Relaxed structures from a DFT study of Y on Ga's site at the threading edge (a-type) dislocation in GaN (P63mc)

They can include metastable forms and reference structures, such as a clean host or a free molecule. Learned potentials proposed many of the starting structures, and made any amorphous part.

The defect in the dipole's cell (Ga339N340Y, charge +2, net moment 2 μB), relaxed in r2SCAN:
680
Lattice="27.1054 0 -0.0001 1.511 27.6512 -0.0001 0 0 10.3674" pbc="T T T"
Ga 16.177 1.626 0.001
Ga 22.872 1.617 0.001
Ga 12.81 1.778 -0.001
Ga 26.258 1.765 0
Ga 2.563 1.945 -0.001
Ga 9.42 1.956 -0.001
Ga 5.996 2.122 -0.001
Ga 4.134 4.72 0.009
Ga 7.855 4.738 0.01
Ga 21.074 9.767 -0.001
Ga 24.167 9.845 0
Ga 27.199 10.041 0.001
Ga 11.893 10.127 0
Ga 3.007 10.388 0
Ga 8.977 10.432 -0.001
Ga 19.519 12.535 0.001
Ga 22.58 12.558 0.002
Ga 16.49 12.678 -0.001
Ga 25.594 12.753 0
Ga 4.45 13.281 0
Ga 7.519 13.303 0
Ga 21.038 15.254 0.004
Ga 18.035 15.396 0.004
Ga 24.035 15.444 0.005
Ga 15.063 15.645 -0.001
Ga 26.995 15.752 0
Ga 2.901 15.975 0
Ga 9.047 16.019 0
Ga 5.972 16.062 -0.001
Ga 19.606 18.06 0.028
Ga 22.452 18.088 0.027
Ga 16.679 18.387 0.004
Ga 25.378 18.452 0.004
Ga 13.67 18.598 0.001
Ga 1.3 18.68 0.002
Ga 10.611 18.748 0
Ga 4.391 18.798 0
Ga 7.507 18.819 -0.001
Ga 18.545 21.105 0.021
Ga 23.514 21.136 0.021
Ga 15.443 21.301 0.006
Ga 26.63 21.352 0.007
Ga 2.707 21.499 -0.001
Ga 12.286 21.456 -0.001
Ga 17.399 23.912 0.006
Ga 24.673 23.937 0.006
Ga 14.079 24.1 0.002
Ga 28.012 24.126 0.002
Ga 19.332 26.523 0.005
Ga 22.735 26.526 0.005
Ga 15.917 26.68 0.001
Ga 26.165 26.687 0.001
Ga 2.462 26.861 0
Ga 12.536 26.855 0
N 5.208 7.798 1.935
N 6.785 7.809 1.935
N 17.976 9.812 1.943
N 21.078 9.776 1.943
N 24.173 9.856 1.942
N 14.903 9.95 1.945
N 11.873 10.142 1.944
N 27.215 10.052 1.942
N 3.038 10.377 1.925
N 8.941 10.42 1.925
N 5.989 10.654 1.91
N 19.526 12.557 1.935
N 22.574 12.579 1.935
N 16.501 12.699 1.94
N 25.584 12.772 1.938
N 13.507 12.91 1.942
N 1.437 13.065 1.936
N 10.532 13.134 1.936
N 4.438 13.295 1.93
N 7.527 13.316 1.93
N 21.037 15.29 1.921
N 18.044 15.424 1.936
N 24.024 15.47 1.935
N 15.079 15.676 1.942
N 26.977 15.778 1.94
N 12.085 15.876 1.94
N 2.888 15.99 1.938
N 9.058 16.032 1.938
N 5.971 16.07 1.938
N 19.571 18.105 1.928
N 22.487 18.126 1.927
N 16.68 18.43 1.942
N 25.375 18.491 1.941
N 13.674 18.618 1.943
N 1.295 18.695 1.942
N 4.389 18.804 1.943
N 7.51 18.824 1.943
N 10.617 18.758 1.943
N 19.521 1.527 1.964
N 16.186 1.589 1.967
N 22.864 1.576 1.966
N 26.259 1.734 1.963
N 12.81 1.753 1.964
N 2.566 1.919 1.966
N 9.416 1.934 1.966
N 5.995 2.098 1.975
N 17.881 4.276 1.958
N 21.165 4.262 1.958
N 24.476 4.337 1.96
N 14.583 4.373 1.96
N 0.736 4.5 1.964
N 11.237 4.54 1.965
N 4.172 4.713 1.977
N 7.814 4.732 1.978
N 19.524 7.006 1.951
N 22.736 7.029 1.951
N 16.32 7.071 1.952
N 25.961 7.145 1.952
N 13.114 7.212 1.953
N 2.103 7.362 1.95
N 9.882 7.414 1.951
N 18.54 21.148 1.957
N 23.512 21.174 1.957
N 15.453 21.301 1.957
N 26.617 21.346 1.956
N 2.701 21.491 1.951
N 9.107 21.544 1.95
N 12.293 21.453 1.951
N 5.906 21.558 1.95
N 17.476 23.888 1.978
N 24.596 23.906 1.977
N 14.106 24.074 1.962
N 27.987 24.095 1.961
N 4.213 24.235 1.958
N 10.794 24.222 1.958
N 7.507 24.279 1.958
N 19.344 26.456 1.979
N 22.721 26.456 1.979
N 15.924 26.645 1.965
N 26.158 26.646 1.964
N 2.456 26.827 1.962
N 12.542 26.826 1.963
N 5.836 26.98 1.965
N 9.176 26.979 1.965
N 21.031 23.624 2.1
Ga 19.907 19.946 2.461
Ga 22.149 19.967 2.461
Ga 17.847 0.674 2.593
Ga 21.196 0.673 2.593
Ga 14.464 0.833 2.593
Ga 24.593 0.831 2.593
Ga 0.894 1.009 2.594
Ga 11.079 1.011 2.594
Ga 4.311 1.177 2.592
Ga 7.679 1.178 2.592
Ga 16.216 3.438 2.592
Ga 19.52 3.377 2.591
Ga 22.832 3.423 2.592
Ga 12.881 3.59 2.593
Ga 26.186 3.568 2.593
Ga 2.481 3.75 2.601
Ga 9.502 3.767 2.6
Ga 5.996 3.965 2.607
Ga 17.908 6.119 2.59
Ga 21.135 6.103 2.59
Ga 14.685 6.215 2.59
Ga 24.374 6.176 2.591
Ga 0.526 6.33 2.593
Ga 11.453 6.375 2.593
Ga 3.797 6.514 2.606
Ga 8.197 6.537 2.606
Ga 19.519 8.843 2.591
Ga 16.401 8.911 2.592
Ga 22.65 8.864 2.592
Ga 25.757 8.979 2.595
Ga 13.323 9.054 2.594
Ga 1.698 9.187 2.601
Ga 10.294 9.247 2.6
Ga 4.607 9.574 2.608
Ga 7.384 9.591 2.607
Ga 17.978 11.641 2.591
Ga 21.057 11.601 2.591
Ga 24.132 11.685 2.592
Ga 14.943 11.792 2.592
Ga 27.153 11.894 2.592
Ga 11.945 11.995 2.591
Ga 3.007 12.204 2.595
Ga 8.975 12.248 2.594
Ga 5.989 12.421 2.598
Ga 19.51 14.369 2.589
Ga 22.576 14.391 2.589
Ga 16.492 14.529 2.59
Ga 25.587 14.601 2.59
Ga 13.518 14.758 2.589
Ga 1.443 14.897 2.591
Ga 10.527 14.969 2.59
Ga 4.449 15.104 2.593
Ga 7.508 15.125 2.593
Ga 21.036 17.081 2.577
Ga 18.044 17.241 2.588
Ga 24.025 17.287 2.589
Ga 15.113 17.521 2.59
Ga 26.953 17.613 2.591
Ga 12.103 17.714 2.589
Ga 2.872 17.813 2.591
Ga 5.957 17.893 2.591
Ga 9.049 17.857 2.59
Ga 16.935 20.254 2.601
Ga 25.128 20.308 2.602
Ga 1.151 20.519 2.59
Ga 13.823 20.45 2.589
Ga 4.324 20.631 2.589
Ga 10.675 20.589 2.588
Ga 7.504 20.653 2.588
Ga 19.127 22.921 2.625
Ga 22.938 22.943 2.625
Ga 15.724 23.127 2.586
Ga 26.356 23.167 2.587
Ga 2.586 23.32 2.588
Ga 12.41 23.286 2.587
Ga 5.872 23.391 2.588
Ga 9.137 23.378 2.588
Ga 21.031 25.536 2.618
Ga 17.582 25.727 2.589
Ga 24.49 25.742 2.59
Ga 14.189 25.907 2.591
Ga 27.903 25.925 2.591
Ga 4.177 26.073 2.59
Ga 7.506 26.119 2.589
Ga 10.828 26.061 2.59
N 17.911 6.124 4.543
N 21.129 6.111 4.543
N 14.706 6.217 4.542
N 24.353 6.183 4.542
N 0.454 6.327 4.542
N 11.527 6.367 4.542
N 3.57 6.496 4.528
N 8.429 6.516 4.528
N 19.516 8.839 4.536
N 16.402 8.902 4.535
N 22.645 8.86 4.535
N 13.338 9.039 4.535
N 25.745 8.968 4.534
N 1.667 9.167 4.534
N 10.328 9.222 4.535
N 4.542 9.539 4.51
N 7.451 9.557 4.51
N 17.967 11.626 4.53
N 21.057 11.59 4.53
N 24.142 11.67 4.53
N 14.936 11.777 4.533
N 27.161 11.879 4.532
N 11.939 11.973 4.534
N 3.007 12.192 4.524
N 8.977 12.233 4.525
N 5.99 12.375 4.515
N 19.5 14.343 4.521
N 22.589 14.366 4.521
N 16.49 14.521 4.529
N 25.593 14.594 4.529
N 13.512 14.74 4.534
N 1.448 14.886 4.53
N 10.52 14.954 4.53
N 4.455 15.083 4.526
N 7.5 15.104 4.526
N 21.039 17.006 4.496
N 18.079 17.242 4.521
N 23.994 17.289 4.522
N 15.138 17.511 4.537
N 26.93 17.607 4.535
N 12.112 17.703 4.536
N 2.863 17.804 4.534
N 9.046 17.846 4.534
N 5.951 17.884 4.533
N 20.245 19.86 4.531
N 21.815 19.873 4.53
N 13.882 20.446 4.547
N 28.2 20.518 4.546
N 4.305 20.633 4.542
N 10.692 20.587 4.543
N 7.502 20.654 4.541
N 2.574 23.334 4.55
N 5.868 23.404 4.548
N 9.139 23.389 4.548
N 17.843 0.698 4.56
N 21.2 0.7 4.56
N 14.464 0.856 4.556
N 24.593 0.86 4.556
N 0.895 1.04 4.557
N 11.078 1.037 4.557
N 4.316 1.213 4.562
N 7.673 1.212 4.562
N 19.52 3.393 4.552
N 22.832 3.444 4.552
N 16.215 3.455 4.552
N 12.884 3.607 4.553
N 26.182 3.591 4.553
N 2.476 3.774 4.563
N 9.507 3.787 4.563
N 5.996 4.034 4.579
N 17.108 20.245 4.556
N 24.96 20.302 4.555
N 19.18 22.937 4.6
N 22.887 22.959 4.6
N 15.751 23.131 4.552
N 26.33 23.175 4.551
N 12.421 23.295 4.55
N 21.032 25.579 4.607
N 17.589 25.745 4.558
N 24.483 25.763 4.557
N 14.194 25.927 4.555
N 27.897 25.95 4.555
N 4.178 26.099 4.554
N 7.506 26.141 4.553
N 10.826 26.084 4.555
Ga 4.882 7.721 5.099
Ga 7.115 7.737 5.1
Ga 19.647 18.097 5.142
Ga 22.414 18.118 5.144
Ga 16.184 1.615 5.182
Ga 19.521 1.551 5.185
Ga 22.865 1.606 5.182
Ga 12.814 1.773 5.183
Ga 26.254 1.76 5.183
Ga 2.56 1.939 5.184
Ga 9.423 1.95 5.184
Ga 5.996 2.122 5.183
Ga 17.882 4.29 5.18
Ga 21.162 4.278 5.18
Ga 14.591 4.385 5.179
Ga 24.467 4.354 5.179
Ga 0.712 4.509 5.178
Ga 11.262 4.545 5.178
Ga 4.125 4.73 5.188
Ga 7.864 4.748 5.188
Ga 19.522 7.009 5.179
Ga 22.719 7.032 5.179
Ga 16.334 7.071 5.179
Ga 25.911 7.145 5.179
Ga 13.167 7.209 5.178
Ga 1.946 7.353 5.185
Ga 10.043 7.402 5.184
Ga 17.973 9.8 5.182
Ga 21.074 9.766 5.182
Ga 24.165 9.846 5.183
Ga 14.911 9.939 5.181
Ga 27.193 10.044 5.184
Ga 11.897 10.13 5.183
Ga 3.009 10.38 5.182
Ga 8.974 10.421 5.182
Ga 5.99 10.587 5.172
Ga 19.518 12.534 5.182
Ga 22.58 12.556 5.183
Ga 16.495 12.685 5.181
Ga 25.589 12.76 5.182
Ga 13.5 12.892 5.181
Ga 1.444 13.058 5.182
Ga 10.529 13.125 5.182
Ga 4.451 13.273 5.183
Ga 7.517 13.294 5.183
Ga 21.038 15.245 5.181
Ga 18.05 15.411 5.176
Ga 24.02 15.458 5.176
Ga 15.073 15.656 5.181
Ga 26.985 15.764 5.182
Ga 12.077 15.861 5.182
Ga 2.898 15.976 5.183
Ga 9.047 16.017 5.183
Ga 5.971 16.06 5.183
Ga 16.719 18.408 5.183
Ga 25.341 18.473 5.185
Ga 13.689 18.602 5.183
Ga 1.282 18.684 5.184
Ga 10.618 18.748 5.183
Ga 4.384 18.798 5.183
Ga 7.507 18.818 5.183
Ga 18.836 21.099 5.154
Ga 23.223 21.125 5.154
Ga 15.543 21.294 5.168
Ga 26.532 21.344 5.169
Ga 2.674 21.496 5.18
Ga 9.111 21.547 5.181
Ga 12.319 21.452 5.179
Ga 5.899 21.563 5.181
Ga 21.032 23.702 5.232
Ga 17.485 23.906 5.176
Ga 24.587 23.928 5.176
Ga 14.116 24.087 5.179
Ga 27.977 24.114 5.18
Ga 10.795 24.235 5.181
Ga 4.211 24.252 5.181
Ga 7.506 24.292 5.181
Ga 19.332 26.497 5.187
Ga 22.733 26.5 5.187
Ga 15.926 26.669 5.185
Ga 26.155 26.675 5.185
Ga 12.542 26.847 5.183
Ga 2.455 26.853 5.183
Ga 5.839 27 5.182
Ga 9.172 26.998 5.182
N 16.184 1.59 7.148
N 22.866 1.578 7.148
N 26.259 1.734 7.147
N 12.81 1.752 7.147
N 17.881 4.275 7.142
N 21.165 4.261 7.142
N 24.477 4.337 7.143
N 14.582 4.373 7.143
N 0.736 4.499 7.147
N 11.237 4.538 7.147
N 19.524 7.005 7.135
N 22.736 7.027 7.135
N 16.32 7.07 7.136
N 25.961 7.144 7.137
N 13.115 7.212 7.138
N 2.103 7.361 7.143
N 9.881 7.412 7.144
N 5.214 7.801 7.149
N 17.976 9.809 7.127
N 21.078 9.773 7.126
N 24.173 9.854 7.126
N 14.904 9.95 7.128
N 11.874 10.142 7.128
N 27.214 10.052 7.127
N 3.037 10.378 7.112
N 8.942 10.421 7.112
N 5.988 10.658 7.089
N 19.525 12.549 7.118
N 22.574 12.572 7.118
N 16.503 12.699 7.122
N 25.581 12.773 7.121
N 13.508 12.911 7.125
N 1.435 13.066 7.12
N 10.533 13.135 7.12
N 4.437 13.297 7.113
N 7.527 13.318 7.113
N 21.037 15.27 7.105
N 18.052 15.418 7.11
N 24.015 15.466 7.11
N 15.084 15.677 7.125
N 26.972 15.779 7.123
N 12.088 15.877 7.124
N 2.885 15.991 7.121
N 9.059 16.033 7.121
N 5.97 16.071 7.121
N 19.607 18.08 7.075
N 22.446 18.107 7.078
N 16.698 18.424 7.126
N 25.356 18.485 7.126
N 13.681 18.618 7.126
N 1.287 18.695 7.125
N 4.386 18.804 7.126
N 7.51 18.824 7.126
N 10.62 18.758 7.126
N 18.642 21.103 7.087
N 23.418 21.13 7.087
N 15.461 21.311 7.119
N 26.611 21.356 7.119
N 2.699 21.492 7.13
N 9.107 21.544 7.132
N 12.296 21.455 7.13
N 5.905 21.558 7.132
N 17.448 23.887 7.133
N 24.623 23.905 7.132
N 14.1 24.075 7.139
N 27.992 24.096 7.138
N 4.215 24.236 7.14
N 10.792 24.222 7.14
N 7.507 24.279 7.14
N 15.923 26.642 7.149
N 26.159 26.644 7.149
N 2.458 26.827 7.145
N 12.54 26.827 7.146
N 5.836 26.98 7.148
N 9.175 26.98 7.148
N 19.521 1.524 7.151
N 2.567 1.921 7.151
N 9.416 1.935 7.151
N 5.995 2.097 7.159
N 4.172 4.715 7.159
N 7.815 4.734 7.16
N 6.778 7.812 7.15
N 19.329 26.462 7.154
N 22.737 26.463 7.154
N 21.033 23.621 7.266
Ga 17.841 0.679 7.779
Ga 21.202 0.679 7.78
Ga 14.463 0.833 7.776
Ga 24.595 0.832 7.776
Ga 0.896 1.01 7.776
Ga 11.078 1.012 7.776
Ga 4.311 1.178 7.775
Ga 7.678 1.179 7.775
Ga 16.214 3.439 7.775
Ga 19.52 3.377 7.775
Ga 22.834 3.425 7.775
Ga 12.88 3.591 7.775
Ga 26.188 3.568 7.775
Ga 2.484 3.755 7.78
Ga 9.498 3.772 7.779
Ga 5.996 3.967 7.781
Ga 17.908 6.118 7.774
Ga 21.135 6.103 7.774
Ga 14.684 6.215 7.773
Ga 24.375 6.175 7.774
Ga 0.529 6.33 7.77
Ga 11.449 6.375 7.77
Ga 3.825 6.53 7.772
Ga 8.17 6.552 7.772
Ga 19.519 8.841 7.775
Ga 16.4 8.91 7.776
Ga 22.65 8.862 7.776
Ga 25.758 8.977 7.777
Ga 13.323 9.054 7.776
Ga 1.7 9.186 7.779
Ga 10.293 9.246 7.779
Ga 4.611 9.56 7.761
Ga 7.379 9.577 7.761
Ga 17.976 11.636 7.776
Ga 21.057 11.596 7.776
Ga 24.133 11.681 7.776
Ga 14.943 11.792 7.775
Ga 27.153 11.894 7.774
Ga 11.945 11.995 7.774
Ga 3.008 12.204 7.773
Ga 8.974 12.247 7.773
Ga 5.989 12.42 7.772
Ga 19.507 14.353 7.777
Ga 22.578 14.375 7.777
Ga 16.493 14.525 7.774
Ga 25.586 14.598 7.773
Ga 13.519 14.757 7.773
Ga 1.441 14.897 7.774
Ga 10.528 14.969 7.773
Ga 4.448 15.105 7.775
Ga 7.508 15.126 7.775
Ga 21.035 17.032 7.783
Ga 18.038 17.21 7.777
Ga 24.029 17.258 7.778
Ga 15.113 17.517 7.776
Ga 26.952 17.61 7.777
Ga 12.105 17.714 7.773
Ga 2.87 17.814 7.775
Ga 5.956 17.893 7.774
Ga 9.05 17.857 7.773
Ga 16.891 20.252 7.768
Ga 25.171 20.309 7.768
Ga 1.156 20.52 7.768
Ga 13.818 20.451 7.767
Ga 4.324 20.632 7.77
Ga 10.675 20.589 7.769
Ga 7.504 20.653 7.77
Ga 19.02 22.898 7.77
Ga 23.045 22.923 7.769
Ga 15.7 23.134 7.774
Ga 26.379 23.175 7.774
Ga 2.592 23.321 7.77
Ga 12.404 23.287 7.769
Ga 5.873 23.391 7.77
Ga 9.136 23.378 7.77
Ga 21.032 25.598 7.768
Ga 17.576 25.726 7.779
Ga 24.497 25.741 7.779
Ga 14.185 25.909 7.774
Ga 27.907 25.927 7.774
Ga 4.178 26.073 7.773
Ga 7.506 26.12 7.772
Ga 10.827 26.062 7.772
Ga 19.616 19.749 7.876
Ga 22.443 19.778 7.879
N 17.828 0.721 9.745
N 21.215 0.723 9.745
N 14.458 0.865 9.739
N 24.6 0.869 9.738
N 0.9 1.048 9.74
N 11.073 1.045 9.74
N 4.317 1.218 9.745
N 7.671 1.217 9.745
N 19.52 3.398 9.736
N 16.21 3.464 9.735
N 22.837 3.453 9.735
N 12.88 3.612 9.736
N 26.186 3.596 9.736
N 2.483 3.784 9.745
N 9.5 3.797 9.745
N 17.91 6.126 9.727
N 21.13 6.114 9.727
N 14.701 6.22 9.726
N 24.358 6.186 9.726
N 0.467 6.326 9.722
N 11.514 6.365 9.723
N 3.63 6.505 9.716
N 8.367 6.526 9.716
N 19.517 8.84 9.719
N 16.4 8.902 9.719
N 22.647 8.861 9.719
N 13.331 9.038 9.719
N 25.75 8.968 9.718
N 1.68 9.165 9.717
N 10.316 9.221 9.718
N 4.564 9.557 9.687
N 7.431 9.576 9.687
N 17.968 11.627 9.714
N 21.058 11.591 9.714
N 24.143 11.67 9.714
N 14.931 11.772 9.716
N 27.167 11.873 9.715
N 11.933 11.969 9.717
N 3.015 12.189 9.706
N 8.971 12.233 9.706
N 5.99 12.391 9.694
N 19.5 14.348 9.707
N 22.589 14.37 9.707
N 16.48 14.508 9.711
N 25.603 14.582 9.71
N 13.503 14.731 9.716
N 1.458 14.877 9.712
N 10.515 14.951 9.713
N 4.458 15.085 9.709
N 7.501 15.107 9.709
N 21.038 17.036 9.691
N 18.048 17.213 9.701
N 24.023 17.261 9.701
N 15.108 17.492 9.717
N 26.959 17.588 9.716
N 12.098 17.697 9.718
N 2.876 17.8 9.716
N 9.042 17.845 9.716
N 5.955 17.883 9.716
N 19.786 19.829 9.701
N 22.27 19.859 9.704
N 16.921 20.221 9.717
N 25.146 20.28 9.716
N 13.821 20.442 9.723
N 1.154 20.515 9.722
N 4.323 20.632 9.723
N 10.672 20.586 9.724
N 7.502 20.654 9.723
N 18.891 22.857 9.701
N 23.177 22.888 9.7
N 15.676 23.137 9.74
N 26.403 23.182 9.739
N 2.597 23.338 9.732
N 12.396 23.299 9.733
N 5.873 23.406 9.731
N 9.133 23.391 9.731
N 21.033 25.703 9.727
N 17.574 25.752 9.746
N 24.499 25.773 9.746
N 14.182 25.936 9.738
N 27.91 25.96 9.738
N 4.183 26.104 9.738
N 7.505 26.144 9.737
N 10.821 26.089 9.738
N 5.996 4.038 9.76
Y 21.031 23.52 10.215
Ga 19.521 1.556 10.365
Ga 17.881 4.292 10.364
Ga 21.163 4.28 10.364
Ga 14.588 4.389 10.363
Ga 24.47 4.358 10.364
Ga 0.715 4.509 10.364
Ga 11.259 4.544 10.364
Ga 19.522 7.01 10.363
Ga 22.722 7.033 10.363
Ga 16.332 7.072 10.362
Ga 25.916 7.146 10.362
Ga 13.161 7.209 10.361
Ga 1.947 7.351 10.364
Ga 10.043 7.401 10.364
Ga 4.799 7.806 10.355
Ga 7.198 7.825 10.357
Ga 17.973 9.8 10.366
Ga 14.907 9.936 10.365
Ga 5.991 10.625 10.366
Ga 13.496 12.886 10.365
Ga 1.448 13.053 10.365
Ga 10.527 13.124 10.365
Ga 12.072 15.857 10.366
Ga 9.103 21.549 10.365
Ga 5.906 21.565 10.365
Ga 10.783 24.24 10.366
Ga 4.222 24.258 10.366
Ga 7.506 24.295 10.365
Ga 5.841 27.004 10.366
Ga 9.17 27.002 10.366
